Simulation summary

formula  system  method  remark  result
a-SiO2 (4.1 OH/nm²)  reaction [C4H10O2Si]H* + Ru(EtCp)2 → [C4H10O2Si]Ru(EtCp)* + EtCpH (Ru(EtCp)2 = bis(ethylcyclopentadienyl)ruthenium) at a full inhibitor layer of butyltrihydroxysilane (bound by Si(nBu)(OH)3 + H* → SiC4H11O2* + H2O; 2.8 per nm²), 1.45 nm² surface unit cell, gas-phase pressure of 10 Pa  transition-state theory on rev-vdW-DF2//r2SCAN+rVV10  not checked against measurements; one patch of a glass that a learned potential made; the slab has a lower form; with estimated vibrations  log10(r_net / s⁻¹) per site at 150 °C, competing reactions neglected -20.2; log10(r_net / s⁻¹) per site at 250 °C, competing reactions neglected -16.3; log10(r_net / s⁻¹) per site at 350 °C, competing reactions neglected -13.6
free-standing (001) slab of polar orthorhombic (Pca21) HfO2 with 12 cation layers  polar axis along c, clean surfaces, labeled by the as-cut polarization  r2SCAN+rVV10  not checked against measurements; the film left that phase as it relaxed, and what it became depends on the search; the phase may yet survive in DFT; a lower form may have been missed  ECoN in cation layer 1 (numbered from the positive face of the polarization) 4.8; ECoN in cation layer 2 (numbered from the positive face of the polarization) 6.0; ECoN in cation layer 3 (numbered from the positive face of the polarization) 6.1; ECoN in cation layer 4 (numbered from the positive face of the polarization) 6.5; ECoN in cation layer 5 (numbered from the positive face of the polarization) 6.7; ECoN in cation layer 6 (numbered from the positive face of the polarization) 6.7
Si(111) slab with every first-layer Si singly terminated by H  surface Si atom (bonded to 4 Si, and to Ru of the adsorbate; 0.8 Å below the adsorbate-free surface's top heavy atom) beside reacted RuO4 (split into Ru (on Si), 2 × OH (with H from the slab, on Si) and 2 × O (on Si)), coverage = 0.87/nm2  PBEsol ΔSCF on r2SCAN+rVV10 geometries  its lab check passed, but had no case like this; other products may be lower  silicon 2p3/2 ionisation energy referred to the adsorbate-free surface's vacuum level after calibration against a single measured line 103.59 eV; ΔBE(Si 2p3/2) vs. the substrate peak -0.54 eV
amorphous Al2O3 with 7.2 OH per nm²  C atom (bonded to 3 H and C; one of 2 alike) of intact adsorbed AlMe2(OiPr), coverage 0.90 per nm²  r2SCAN ΔSCF on r2SCAN+rVV10 geometries  its lab check passed, but had no case like this; one small patch, and a learned potential made the glass; the surface is metastable, as it has a lower form; a bond of the surface opens  carbon 1s ionisation energy referred to the adsorbate-free surface's vacuum level after calibration against a single measured line 289.87 eV
amorphous oxide with a metal composition of In:Ga:Zn = 4:1:1  O atom (bonded to 2 In and 2 Zn; 3.68 Å from the defect) at an O vacancy holding one H (charge -1; as H on metal; the missing O was bonded to 2 In, 1 Ga and 1 Zn; nearest metals Zn at 1.8 Å, In at 1.8 Å, Zn at 2.5 Å, In at 2.7 Å and In at 3.5 Å)  HSE06 on r2SCAN geometries  such values missed their lab check; a learned potential made the glass; it may ionize in a larger cell; metals trap two of the electrons, and in HSE06 such forms are almost never as stable as charge +1  ¹⁷O quadrupole coupling constant (C_Q) 2.01 MHz
amorphous form of InGaZnO4  In atom (bonded to 4 O at 2.06 to 2.10 Å), defect-free, melt-quenched sample 7  HSE06 on r2SCAN geometries  such values missed their lab check, which had only other elements; a learned potential made the glass; the sign means little, as η is near 1  ¹¹⁵In nuclear quadrupole coupling constant (C_Q) 191 MHz
isolated Pt⁰–Hg⁰ atom pair  Φ = V/VC, with VC the bare-nucleus Coulomb repulsion, lowest electronic state found  scalar-relativistic r2SCAN  not checked against measurements  ratio of the interatomic potential to the unscreened nuclear Coulomb repulsion at 1 Å 0.00403; ratio of the interatomic potential to the unscreened nuclear Coulomb repulsion at 1.1 Å 0.00284
gas-phase dissociation AlEt2⁻ → AlEt + C2H5⁻  -  ωB97M-V//ωB97X-D3(BJ)  not checked against measurements  0 K dissociation energy 2.82 eV
Si3N4 (amorphous, 4.3 NH2 + 4.3 NH per nm²)  surface N atom (bonded to 3 Si; 3.7 Å below the adsorbate-free surface's top heavy atom) beside intact adsorbed Hf(NMe2)4, coverage = 0.86/nm2  r2SCAN on r2SCAN+rVV10 geometries  one small patch, and a learned potential made the glass; the surface is metastable, as it has a lower form; a bond of the surface opens  Bader charge on N in the ground state -2.29 e; Bader atomic charge q(N) in the core-hole final state, hole charge counted -1.72 e
gaseous InCpMe2⁺  doublet, cation of: (cyclopentadienyl)dimethylindium  ωB97X-D3(BJ)  -  zero-point vibrational energy 4.196 eV
conversion of adsorbed RuO3(OH) and adsorbed hydrogen into adsorbed RuO3 and adsorbed H2O on Ru(0001)  -  rev-vdW-DF2  a lower path, on which other bonds change too, may exist  Ru-O separation at the saddle point for the dissociating bond 2.29 angstrom; oxygen-hydrogen distance in the activated complex (bond being formed) 1.38 angstrom; transition-state imaginary-mode wavenumber with immobile slab atoms, sign dropped 1215 cm-1; net Bader charge of the adsorbate at the transition state -1.47 e; ΔZPE‡ (forward) -0.09 eV
gas-phase dissociative ionization e⁻ + In(Me-amd) → In + Me-amd⁺ (rearranged) + 2 e⁻  Me-amd: N,N'-dimethylacetamidinato  r2SCAN-D4//ωB97X-D3(BJ)  not checked against measurements  thermochemical threshold Eth(0 K) 11.38 eV